Computed values

Q: What does r2SCAN meta-GGA give for ordered LiMg$_{0.5}$Zn$_{0.5}$H$_3$ (R3, no. 146) (external pressure of 12 GPa)?
A: The volume change is -17.29 %.